Relaxed structures from a DFT study of As on Ge's site next to As on Ge's site in Ge (Fd-3m)

They can include metastable forms and reference structures, such as a clean host or a free molecule. Learned potentials proposed many of the starting structures, and made any amorphous part.

A periodic cell (As2Ge254, charge +2), relaxed in HSE06:
256
Lattice="-11.372 11.372 11.372 11.372 -11.372 11.372 11.372 11.372 -11.372" pbc="T T T"
Ge 14.221 8.521 -8.523
Ge 7.106 7.105 -7.105
Ge 9.941 9.953 -7.11
Ge 7.102 12.783 -7.101
Ge 8.531 5.687 -5.687
Ge 14.212 5.684 -5.685
Ge 5.688 8.531 -5.688
Ge 11.375 8.533 -5.69
Ge 8.53 11.372 -5.68
Ge 5.686 14.218 -5.684
Ge 12.789 4.265 -4.265
Ge 4.269 7.108 -4.265
Ge 9.949 7.111 -4.268
Ge 15.628 7.113 -4.27
Ge 7.106 9.949 -4.262
Ge 12.791 9.951 -4.262
Ge 4.265 12.792 -4.264
Ge 9.948 12.792 -4.256
Ge 7.105 15.635 -4.258
Ge 2.865 2.863 -2.851
Ge 8.533 2.843 -2.844
Ge 5.698 5.692 -2.849
Ge 11.37 5.688 -2.845
Ge 17.038 5.687 -2.843
Ge 8.531 8.531 -2.844
Ge 14.212 8.529 -2.84
Ge 5.685 11.372 -2.844
Ge 2.844 14.217 -2.844
Ge 2.842 19.895 -2.842
Ge 12.789 1.42 -1.421
Ge 18.457 1.413 -1.401
Ge 4.288 4.266 -1.423
Ge 9.952 4.265 -1.422
Ge 15.621 4.265 -1.422
Ge 1.43 7.13 -1.401
Ge 7.113 7.109 -1.42
Ge 12.789 7.108 -1.422
Ge 4.264 9.952 -1.418
Ge 9.95 9.95 -1.42
Ge 1.423 12.798 -1.421
Ge 7.105 12.792 -1.42
Ge 4.264 15.635 -1.421
Ge 1.423 18.471 -1.423
Ge 2.849 -0.007 0.029
Ge 8.533 -0.001 0.001
As 0.012 2.831 0.013
Ge 5.701 2.842 0.001
Ge 11.37 2.842 0.001
Ge 17.033 2.842 0.001
Ge 2.865 5.695 -0.02
Ge 8.533 5.688 0
Ge 14.206 5.688 0.002
Ge 5.687 8.529 -0.003
Ge 11.37 8.529 0
Ge 0.001 8.553 0.001
Ge 2.844 11.378 -0.001
Ge 8.527 11.37 -0.001
Ge 0 14.216 0.001
Ge 5.685 14.215 -0.001
Ge 2.843 17.054 0.001
Ge 0.001 19.886 0.001
Ge 7.11 -1.421 1.419
Ge 12.79 -1.423 1.423
Ge 18.474 -1.428 1.433
Ge 4.283 1.421 1.422
Ge 9.951 1.419 1.424
Ge 15.624 1.415 1.428
Ge 18.457 4.244 1.43
Ge 7.115 4.267 1.424
Ge 12.789 4.264 1.423
Ge -1.402 7.129 1.43
Ge 4.27 7.112 1.433
Ge 9.952 7.109 1.423
Ge 15.63 7.107 1.42
Ge 7.107 9.95 1.423
Ge 1.427 9.963 1.428
Ge -1.422 12.798 1.423
Ge 4.266 12.796 1.423
Ge 1.423 15.635 1.424
Ge -1.424 18.471 1.424
Ge 4.264 18.477 1.419
Ge 1.422 21.303 1.422
Ge 21.275 1.387 1.456
Ge 1.456 4.312 1.456
Ge 14.216 -2.841 2.841
Ge 5.694 -0.006 2.849
Ge 11.373 -0.004 2.847
Ge 17.053 -0.001 2.844
Ge 8.533 2.842 2.844
Ge 14.209 2.844 2.845
Ge 5.692 5.685 2.843
Ge 11.37 5.688 2.845
Ge 2.843 8.534 2.844
Ge 8.527 8.529 2.843
Ge -0.002 11.378 2.845
Ge 5.684 11.371 2.841
Ge 11.37 11.37 2.838
Ge -2.845 14.216 2.845
Ge 2.846 14.214 2.847
Ge 8.527 14.213 2.835
Ge 0 17.054 2.844
Ge 5.686 17.056 2.841
Ge -2.842 19.895 2.843
Ge 0.029 -0.007 2.85
Ge 2.849 2.814 2.85
Ge -2.852 2.863 2.865
Ge -0.02 5.695 2.865
Ge 7.101 -4.258 4.256
Ge 4.264 -1.422 4.265
Ge 9.947 -1.425 4.269
Ge 15.633 -1.424 4.267
Ge 1.421 1.421 4.284
Ge 7.11 1.424 4.265
Ge 12.79 1.421 4.266
Ge -1.423 4.266 4.289
Ge 4.261 4.274 4.262
Ge 9.951 4.265 4.265
Ge 15.635 4.261 4.264
Ge -4.266 7.108 4.27
Ge 1.432 7.112 4.271
Ge 7.11 7.109 4.267
Ge 12.794 7.108 4.265
Ge -1.419 9.952 4.264
Ge 4.266 9.953 4.267
Ge 9.953 9.951 4.263
Ge -4.265 12.792 4.265
Ge 1.422 12.796 4.266
Ge 7.107 12.795 4.259
Ge -1.422 15.635 4.265
Ge 4.268 15.64 4.268
Ge 1.419 18.477 4.264
Ge 14.219 -5.675 5.68
Ge 5.685 -2.843 5.686
Ge 11.381 -2.846 5.689
Ge 2.849 -0.006 5.695
Ge 8.531 0.002 5.687
Ge 14.216 0.003 5.684
Ge 0 2.842 5.702
Ge 5.682 2.84 5.682
Ge 11.372 2.844 5.686
Ge -2.85 5.692 5.698
Ge 2.842 5.685 5.692
Ge 8.528 5.683 5.684
Ge 14.215 5.687 5.686
Ge -5.689 8.531 5.689
Ge -0.004 8.529 5.688
Ge 5.683 8.526 5.684
Ge 11.368 8.528 5.687
Ge -2.845 11.372 5.686
Ge 2.84 11.371 5.684
Ge 8.518 11.367 5.68
Ge -5.685 14.218 5.687
Ge -0.002 14.215 5.686
Ge 5.688 14.206 5.689
Ge 7.1 -7.078 7.101
Ge 9.921 -4.258 7.101
Ge 7.101 -1.413 7.102
Ge 12.792 -1.415 7.108
Ge 4.264 1.424 7.11
Ge 9.949 1.426 7.107
Ge 1.423 4.267 7.116
Ge 7.103 4.266 7.104
Ge 12.795 4.263 7.106
Ge -7.106 7.105 7.107
Ge -1.421 7.109 7.113
Ge 4.266 7.109 7.11
Ge 9.951 7.102 7.106
Ge -4.262 9.949 7.107
Ge 7.106 9.945 7.107
Ge 1.422 9.95 7.108
Ge -7.102 12.783 7.103
Ge -1.42 12.792 7.106
Ge 4.258 12.795 7.108
Ge -4.259 15.635 7.106
Ge 11.419 -5.651 8.495
Ge 8.528 -2.824 8.529
Ge 14.219 -2.837 8.518
Ge 0 -0.001 8.533
Ge 5.686 0.003 8.532
Ge 11.374 0.008 8.527
Ge -2.845 2.843 8.534
Ge 2.843 2.842 8.533
Ge 8.526 2.844 8.527
Ge -5.688 5.687 8.532
Ge -0.001 5.688 8.534
Ge 5.684 5.683 8.528
Ge 11.371 5.682 8.528
Ge -2.844 8.531 8.532
Ge 2.843 8.529 8.528
Ge 8.522 8.517 8.523
Ge 11.351 11.35 8.521
Ge -5.68 11.372 8.531
Ge -0.002 11.37 8.528
Ge 5.679 11.367 8.518
Ge 2.834 14.213 8.527
Ge 8.494 14.168 8.494
As 9.937 -7.095 9.938
Ge 7.1 -4.258 9.922
Ge 4.268 -1.425 9.947
Ge 9.949 -1.406 9.95
Ge 7.106 1.425 9.95
Ge 9.949 4.263 9.95
Ge -4.269 7.111 9.95
Ge 9.949 9.926 9.949
Ge -7.111 9.953 9.942
Ge -4.257 12.792 9.949
Ge 1.424 1.419 9.952
Ge -1.423 4.265 9.952
Ge 4.264 4.265 9.952
Ge 1.423 7.109 9.952
Ge 7.105 7.102 9.952
Ge -1.421 9.95 9.951
Ge 4.263 9.951 9.954
Ge 8.494 -5.652 11.419
Ge 5.688 -2.846 11.381
Ge 2.846 -0.004 11.373
Ge 8.527 0.008 11.374
Ge 0 2.842 11.371
Ge 5.685 2.844 11.372
Ge -2.846 5.688 11.371
Ge 2.844 5.688 11.371
Ge 8.527 5.682 11.372
Ge -5.69 8.533 11.376
Ge 0 8.529 11.371
Ge 5.686 8.528 11.369
Ge 8.52 11.35 11.352
Ge 2.837 11.37 11.371
Ge 1.422 -1.423 12.791
Ge 7.107 -1.416 12.792
Ge -1.422 1.42 12.789
Ge 4.266 1.421 12.791
Ge -4.266 4.265 12.79
Ge 1.423 4.264 12.789
Ge 7.105 4.263 12.795
Ge -1.423 7.108 12.79
Ge 4.265 7.108 12.795
Ge 5.68 -5.675 14.22
Ge 2.84 -2.841 14.216
Ge 8.518 -2.837 14.22
Ge 5.684 0.003 14.216
Ge 2.844 2.844 14.21
Ge 0.002 5.688 14.207
Ge 5.685 5.687 14.215
Ge -2.841 8.529 14.213
Ge 4.266 -1.424 15.634
Ge 1.427 1.415 15.625
Ge -1.423 4.265 15.622
Ge 4.264 4.261 15.635
Ge 1.42 7.107 15.631
Ge 0.001 2.842 17.034
Ge -2.844 5.686 17.039
Ge 2.843 -0.001 17.053
Ge 1.432 -1.427 18.475
Ge -1.402 1.413 18.458
Ge 1.43 4.244 18.458
Ge 1.455 1.387 21.276

A periodic cell (As2Ge254, charge +1, net moment 1 μB), relaxed in HSE06:
256
Lattice="-11.372 11.372 11.372 11.372 -11.372 11.372 11.372 11.372 -11.372" pbc="T T T"
Ge 9.965 12.734 -9.891
Ge 8.529 8.527 -8.528
Ge 11.406 11.334 -8.491
Ge 7.105 7.107 -7.106
Ge 9.946 9.933 -7.09
Ge 7.113 12.79 -7.115
Ge 8.529 5.686 -5.686
Ge 5.685 8.529 -5.686
Ge 11.373 8.518 -5.675
Ge 8.529 11.371 -5.684
Ge 5.692 14.216 -5.691
Ge 7.109 4.263 -4.265
Ge 12.789 4.262 -4.264
Ge 4.265 7.106 -4.263
Ge 9.948 7.101 -4.258
Ge 15.62 7.116 -4.273
Ge 7.105 9.95 -4.263
Ge 12.788 9.948 -4.258
Ge 4.268 12.793 -4.268
Ge 9.947 12.792 -4.259
Ge 7.106 15.635 -4.262
Ge 17.032 5.694 -2.851
Ge 2.842 2.853 -2.829
Ge 5.692 5.688 -2.845
Ge 11.371 5.682 -2.839
Ge 8.529 8.529 -2.843
Ge 14.208 8.531 -2.838
Ge 5.682 11.368 -2.843
Ge 2.846 14.215 -2.847
Ge 8.526 14.214 -2.84
Ge 18.48 1.436 -1.411
Ge 4.279 4.263 -1.42
Ge 9.95 4.263 -1.42
Ge 15.625 4.267 -1.424
Ge 7.109 7.108 -1.42
Ge 12.789 7.107 -1.419
Ge 4.258 9.945 -1.42
Ge 9.948 9.95 -1.42
Ge 1.423 12.796 -1.422
Ge 7.104 12.79 -1.421
Ge 4.265 15.635 -1.423
Ge 1.423 18.475 -1.424
Ge 8.532 0 -0.002
Ge 14.213 -0.001 -0.001
Ge 5.697 2.841 0.003
Ge 11.372 2.844 -0.001
Ge 17.043 2.844 -0.001
Ge 2.842 5.672 -0.01
Ge 8.531 5.688 0.001
Ge 14.21 5.688 0.003
Ge 5.68 8.523 -0.001
Ge 11.37 8.53 0.002
Ge 2.843 11.374 -0.001
Ge 8.525 11.369 0
Ge 5.685 14.213 -0.001
Ge 2.842 17.054 -0.002
Ge 0.002 19.89 0.003
As 0.069 2.773 0.07
Ge 12.793 -1.422 1.422
Ge 18.485 -1.414 1.425
Ge 4.289 1.413 1.43
Ge 9.951 1.425 1.418
Ge 15.63 1.419 1.424
Ge 7.112 4.267 1.424
Ge 12.791 4.265 1.424
Ge 18.48 4.255 1.408
Ge 4.257 7.102 1.425
Ge 9.95 7.111 1.426
Ge 7.103 9.947 1.422
Ge 1.423 9.957 1.424
Ge -1.423 12.796 1.424
Ge 4.265 12.794 1.422
Ge 9.949 12.791 1.419
Ge 1.417 15.636 1.418
Ge -1.425 18.475 1.424
Ge 4.266 18.473 1.417
Ge 1.429 21.297 1.43
Ge 1.481 4.249 1.481
Ge 14.216 -2.842 2.842
Ge 11.373 0.007 2.837
Ge 17.057 0.002 2.842
Ge 8.532 2.845 2.843
Ge 14.213 2.845 2.844
Ge -2.829 2.853 2.842
Ge -0.01 5.672 2.842
Ge 5.687 5.685 2.844
Ge 11.371 5.69 2.846
Ge 2.841 8.529 2.842
Ge 8.528 8.533 2.847
Ge -0.002 11.374 2.844
Ge 5.685 11.37 2.842
Ge 11.37 11.371 2.842
Ge -2.847 14.215 2.846
Ge 2.836 14.213 2.837
Ge 8.527 14.212 2.838
Ge -0.003 17.054 2.843
Ge 5.683 17.053 2.837
Ge 5.701 -0.009 2.852
Ge 2.881 2.808 2.882
Ge 2.851 19.885 2.852
Ge 12.792 -4.264 4.263
Ge 4.265 -1.422 4.266
Ge 9.948 -1.41 4.254
Ge 15.636 -1.422 4.265
Ge 1.429 1.413 4.29
Ge 7.113 1.426 4.267
Ge 12.793 1.422 4.265
Ge -1.421 4.263 4.279
Ge 4.282 4.268 4.282
Ge 9.952 4.266 4.265
Ge 15.641 4.263 4.259
Ge -4.263 7.106 4.265
Ge 1.424 7.101 4.257
Ge 7.108 7.109 4.266
Ge 12.794 7.111 4.269
Ge -1.421 9.945 4.259
Ge 4.264 9.95 4.265
Ge 9.951 9.956 4.27
Ge -4.269 12.793 4.268
Ge 1.421 12.794 4.265
Ge 7.106 12.794 4.263
Ge -1.424 15.635 4.265
Ge 4.253 15.638 4.253
Ge 1.416 18.473 4.267
Ge 14.209 -5.683 5.694
Ge 5.685 -2.842 5.685
Ge 11.375 -2.825 5.669
Ge 2.851 -0.009 5.702
Ge 8.533 0.006 5.684
Ge 14.216 0.001 5.685
Ge 0.002 2.841 5.697
Ge 5.697 2.841 5.697
Ge 11.373 2.845 5.686
Ge -2.846 5.688 5.693
Ge 2.843 5.685 5.688
Ge 8.529 5.686 5.686
Ge 14.218 5.687 5.682
Ge -5.687 8.529 5.686
Ge -0.002 8.523 5.681
Ge 5.685 8.529 5.686
Ge 11.37 8.534 5.692
Ge -2.844 11.368 5.682
Ge 2.842 11.37 5.685
Ge 8.525 11.378 5.693
Ge -5.692 14.216 5.692
Ge -0.002 14.213 5.686
Ge 5.668 14.211 5.669
Ge 2.836 17.053 5.684
Ge 9.916 -4.226 7.07
Ge 7.098 -1.406 7.099
Ge 12.792 -1.42 7.107
Ge 4.266 1.426 7.114
Ge 9.952 1.425 7.108
Ge 1.423 4.267 7.113
Ge 7.114 4.266 7.114
Ge 12.797 4.264 7.105
Ge -7.107 7.107 7.106
Ge -1.42 7.108 7.109
Ge 4.265 7.109 7.109
Ge 9.952 7.106 7.107
Ge -4.264 9.949 7.106
Ge 1.422 9.947 7.104
Ge 7.109 9.95 7.109
Ge -7.115 12.79 7.114
Ge -1.422 12.79 7.105
Ge 4.262 12.794 7.107
Ge 7.069 15.671 7.069
Ge 11.357 -5.627 8.47
Ge 14.209 -2.85 8.526
Ge 8.52 -2.818 8.521
Ge -0.003 0 8.533
Ge 5.683 0.006 8.534
Ge 11.375 0.005 8.527
Ge 2.842 2.845 8.533
Ge 8.532 2.844 8.533
Ge -5.687 5.686 8.53
Ge 0 5.688 8.532
Ge 5.685 5.686 8.529
Ge 11.372 5.683 8.527
Ge -8.529 8.527 8.53
Ge -2.843 8.529 8.53
Ge 2.846 8.533 8.529
Ge 8.526 8.523 8.527
Ge -5.685 11.371 8.53
Ge -0.001 11.369 8.525
Ge 5.693 11.378 8.526
Ge 11.362 11.373 8.543
Ge -2.841 14.214 8.527
Ge 2.838 14.212 8.527
Ge 8.469 14.23 8.47
As 9.88 -7.038 9.881
Ge 7.069 -4.226 9.916
Ge 4.253 -1.41 9.949
Ge 9.948 -1.41 9.948
Ge -4.258 7.101 9.949
Ge -7.09 9.933 9.947
Ge -1.42 9.95 9.949
Ge -4.26 12.792 9.948
Ge 1.418 12.791 9.95
Ge 12.779 -4.266 9.961
Ge 1.417 1.425 9.951
Ge 7.107 1.425 9.953
Ge -1.421 4.263 9.951
Ge 4.265 4.266 9.952
Ge 9.951 4.265 9.952
Ge 1.425 7.111 9.951
Ge 7.106 7.106 9.952
Ge 9.952 9.936 9.952
Ge 4.269 9.956 9.952
Ge -9.891 12.734 9.966
Ge 8.469 -5.626 11.357
Ge 5.668 -2.825 11.376
Ge 11.37 -2.828 11.371
Ge 2.836 0.007 11.374
Ge 8.527 0.005 11.375
Ge -0.002 2.844 11.372
Ge 5.685 2.845 11.374
Ge 11.37 2.843 11.371
Ge -2.84 5.682 11.372
Ge 2.846 5.69 11.372
Ge 8.526 5.683 11.373
Ge -5.675 8.518 11.374
Ge 0.001 8.53 11.371
Ge 5.692 8.534 11.371
Ge -8.491 11.334 11.407
Ge 8.543 11.373 11.362
Ge 4.262 -4.264 12.793
Ge 9.96 -4.266 12.78
Ge 1.421 -1.422 12.793
Ge 7.106 -1.42 12.793
Ge 4.265 1.422 12.793
Ge -4.265 4.262 12.79
Ge 1.423 4.265 12.791
Ge 7.104 4.264 12.798
Ge -1.42 7.107 12.79
Ge 4.268 7.111 12.794
Ge -4.259 9.948 12.789
Ge 5.693 -5.683 14.209
Ge 8.525 -2.85 14.209
Ge 2.842 -2.842 14.217
Ge 5.685 0.001 14.217
Ge 2.843 2.845 14.213
Ge 0.003 5.688 14.21
Ge 5.682 5.686 14.219
Ge -2.839 8.531 14.209
Ge 4.264 -1.422 15.637
Ge 1.423 1.419 15.63
Ge -1.424 4.267 15.626
Ge 4.258 4.263 15.642
Ge -4.274 7.116 15.621
Ge -0.002 2.844 17.044
Ge -2.852 5.694 17.033
Ge 2.841 0.002 17.058
Ge 1.424 -1.414 18.486
Ge -1.412 1.436 18.481
Ge 1.407 4.254 18.481

A periodic cell (As2Ge254), relaxed in HSE06:
256
Lattice="-11.372 11.372 11.372 11.372 -11.372 11.372 11.372 11.372 -11.372" pbc="T T T"
Ge 8.527 8.532 -8.527
Ge 14.212 8.529 -8.529
Ge 7.107 7.107 -7.107
Ge 12.785 7.117 -7.103
Ge 9.94 9.965 -7.111
Ge 7.107 12.874 -7.107
Ge 8.528 5.686 -5.684
Ge 14.211 5.69 -5.686
Ge 5.683 8.521 -5.683
Ge 11.36 8.54 -5.682
Ge 8.518 11.408 -5.701
As 5.595 14.125 -5.596
Ge 7.108 4.265 -4.261
Ge 12.792 4.266 -4.264
Ge 4.257 7.106 -4.257
Ge 9.945 7.109 -4.26
Ge 7.118 9.955 -4.291
As 3.571 12.101 -3.572
Ge 2.84 2.845 -2.841
Ge 8.533 2.843 -2.839
Ge 14.214 2.844 -2.843
Ge 5.688 5.687 -2.841
Ge 11.371 5.687 -2.841
Ge 2.841 8.538 -2.842
Ge 8.523 8.534 -2.841
Ge 5.732 11.312 -2.783
Ge 2.783 14.262 -2.782
Ge 1.421 1.421 -1.421
Ge 7.109 1.422 -1.42
Ge 12.795 1.422 -1.42
Ge 4.266 4.264 -1.421
Ge 9.959 4.26 -1.414
Ge 15.636 4.266 -1.423
Ge 1.424 7.107 -1.425
Ge 7.108 7.103 -1.413
Ge 12.793 7.109 -1.422
Ge 4.286 9.902 -1.373
Ge 9.95 9.952 -1.423
Ge 1.372 12.816 -1.373
Ge 7.118 12.82 -1.426
Ge 4.291 15.647 -1.426
Ge 1.423 18.479 -1.423
Ge 2.843 0 -0.001
Ge 8.529 -0.002 0
Ge 14.216 0.001 -0.001
Ge 19.903 0.001 -0.002
Ge 0.001 2.842 -0.001
Ge 5.687 2.842 0.001
Ge 11.382 2.839 0.012
Ge 17.061 2.846 -0.004
Ge 2.844 5.684 0
Ge 8.535 5.682 0
Ge 14.216 5.688 -0.002
Ge 0.004 8.533 -0.004
Ge 5.689 8.482 0.048
Ge 11.371 8.529 0
Ge 2.841 11.371 -0.009
Ge 8.523 11.37 -0.005
Ge -0.048 14.218 0.048
Ge 5.683 14.212 0.008
Ge 2.84 17.052 -0.005
Ge 0 19.9 0
Ge 1.421 -1.422 1.42
Ge 12.795 -1.42 1.422
Ge 18.482 -1.407 1.432
Ge -1.419 1.421 1.418
Ge 4.265 1.42 1.421
Ge 9.952 1.417 1.427
Ge 15.639 1.424 1.417
Ge 1.425 4.263 1.418
Ge 7.109 4.263 1.423
Ge 12.808 4.268 1.432
Ge -1.416 7.113 1.416
Ge 9.953 7.106 1.423
Ge 7.108 9.942 1.426
Ge 1.424 9.954 1.422
Ge 4.257 12.786 1.424
Ge 9.945 12.789 1.42
Ge 1.413 15.638 1.426
Ge -1.424 18.482 1.423
Ge 4.26 18.474 1.42
Ge 4.262 7.077 1.452
Ge -1.453 12.792 1.453
Ge 14.212 -2.838 2.849
Ge 0.001 0.001 2.841
Ge 5.686 -0.004 2.839
Ge 11.376 -0.002 2.849
Ge 2.845 2.841 2.843
Ge 8.529 2.841 2.844
Ge -2.826 2.869 2.826
Ge 0.012 5.695 2.834
Ge 11.375 5.684 2.845
Ge -2.835 8.542 2.835
Ge 2.844 8.529 2.845
Ge 8.535 8.529 2.847
Ge -0.001 11.374 2.846
Ge 5.688 11.37 2.842
Ge 11.372 11.37 2.843
Ge 2.841 14.217 2.842
Ge 8.528 14.213 2.843
Ge -0.001 17.065 2.848
Ge 5.683 17.057 2.843
Ge 17.073 0.036 2.853
Ge 14.25 2.858 2.854
Ge 5.688 5.666 2.863
Ge -2.864 14.218 2.863
Ge 4.264 -1.423 4.263
Ge 9.946 -1.43 4.263
Ge 15.663 -1.417 4.254
Ge 1.423 1.421 4.263
Ge 7.107 1.418 4.264
Ge 12.798 1.448 4.254
Ge -1.403 4.276 4.253
Ge 4.265 4.251 4.278
Ge 9.95 4.264 4.265
Ge 15.716 4.264 4.265
Ge -4.254 7.126 4.254
Ge 1.425 7.111 4.267
Ge 7.109 7.106 4.266
Ge 12.808 7.097 4.261
Ge 9.96 9.943 4.269
Ge -1.419 9.955 4.267
Ge 4.266 9.95 4.265
Ge -4.278 12.794 4.278
Ge 1.421 12.795 4.265
Ge 7.108 12.79 4.265
Ge -1.423 15.638 4.266
Ge 4.261 15.637 4.265
Ge 14.155 -0.061 5.639
Ge 14.213 -5.685 5.684
Ge 11.324 -2.891 5.683
Ge 5.685 -2.843 5.685
Ge 2.843 -0.001 5.685
Ge 8.529 -0.002 5.684
Ge 0.004 2.846 5.683
Ge 5.687 2.834 5.695
Ge 11.364 2.84 5.689
Ge -2.826 5.703 5.66
Ge 2.845 5.686 5.688
Ge 8.529 5.685 5.688
Ge 14.25 5.676 5.671
Ge -5.683 8.533 5.683
Ge 0.001 8.53 5.687
Ge 5.687 8.529 5.687
Ge 11.382 8.517 5.69
Ge -2.844 11.374 5.688
Ge 2.841 11.37 5.684
Ge 8.533 11.368 5.686
Ge -5.695 14.217 5.695
Ge -0.001 14.216 5.687
Ge 5.677 14.206 5.685
Ge -4.265 4.264 7.027
Ge 12.793 -7.108 7.106
Ge 4.263 -4.264 7.107
Ge 9.919 -4.296 7.109
Ge 12.745 -1.47 7.085
Ge 1.42 -1.42 7.107
Ge 7.107 -1.422 7.106
Ge -1.417 1.424 7.105
Ge 4.264 1.417 7.112
Ge 9.948 1.414 7.115
Ge 1.423 4.266 7.108
Ge 7.107 4.265 7.111
Ge 12.798 4.275 7.081
Ge -7.105 7.112 7.105
Ge -1.419 7.111 7.108
Ge 4.265 7.108 7.109
Ge 9.952 7.102 7.112
Ge 7.109 9.949 7.108
Ge -4.264 9.952 7.108
Ge 1.421 9.95 7.108
Ge -7.113 12.793 7.113
Ge -1.421 12.794 7.109
Ge 4.259 12.789 7.108
Ge 7.094 15.623 7.107
Ge 5.684 -5.686 8.527
Ge 11.371 -5.688 8.527
Ge 2.842 -2.842 8.528
Ge 8.526 -2.843 8.527
Ge 0.001 0.001 8.528
Ge 5.687 -0.002 8.531
Ge 11.381 -0.001 8.53
Ge 2.843 2.844 8.53
Ge 8.529 2.845 8.531
Ge -2.854 2.858 8.493
Ge -5.671 5.676 8.494
Ge 0.001 5.688 8.528
Ge 5.686 5.69 8.533
Ge 11.377 5.68 8.532
Ge -8.528 8.53 8.528
Ge -2.841 8.531 8.528
Ge 2.843 8.53 8.529
Ge 8.529 8.529 8.531
Ge -5.686 11.372 8.53
Ge 0.001 11.373 8.53
Ge 5.686 11.371 8.529
Ge 8.528 14.213 8.527
Ge 9.953 -7.11 9.946
Ge 7.105 -4.261 9.946
Ge 9.95 -1.418 9.947
Ge 1.42 1.422 9.949
Ge -1.432 4.268 9.936
Ge -4.262 7.097 9.936
Ge -7.108 9.949 9.949
Ge 7.108 12.793 9.949
Ge 4.264 -1.421 9.951
Ge 7.107 1.423 9.951
Ge 4.264 4.266 9.952
Ge 9.946 4.266 9.959
Ge 1.422 7.109 9.951
Ge 7.102 7.117 9.958
Ge -1.42 9.951 9.951
Ge 4.264 9.952 9.952
Ge 9.952 9.95 9.95
Ge 8.537 -5.677 11.359
Ge 5.685 -2.842 11.371
Ge 2.842 0.001 11.371
Ge 8.526 0.002 11.372
Ge -0.012 2.839 11.361
Ge 5.685 2.844 11.372
Ge -2.845 5.684 11.369
Ge 2.84 5.686 11.372
Ge 8.524 5.693 11.372
Ge -5.691 8.517 11.362
Ge 0 8.529 11.373
Ge 5.681 8.54 11.384
Ge 7.118 -7.096 12.775
Ge 4.264 -4.261 12.79
Ge 1.421 -1.421 12.792
Ge 7.105 -1.417 12.79
Ge 4.263 1.422 12.793
Ge -4.265 4.264 12.794
Ge 1.413 4.26 12.784
Ge 7.105 4.266 12.795
Ge -1.424 7.106 12.791
Ge 4.26 7.109 12.799
Ge -4.27 9.943 12.784
Ge 5.711 -5.668 14.198
Ge 2.844 -2.841 14.213
Ge 5.684 0.002 14.215
Ge 2.839 2.843 14.211
Ge -0.001 5.682 14.208
Ge 5.683 5.686 14.216
Ge -2.848 8.529 14.209
Ge 4.264 -1.42 15.635
Ge 1.42 1.421 15.635
Ge -1.423 4.263 15.635
Ge 4.261 4.265 15.636
Ge -4.267 7.106 15.635
Ge 1.413 7.103 15.635
Ge 2.842 0 17.057
Ge -0.001 2.842 17.057
Ge -2.863 5.666 17.055
Ge 1.423 -1.423 18.479
Ge -1.421 1.42 18.479
Ge 0.001 0 19.9
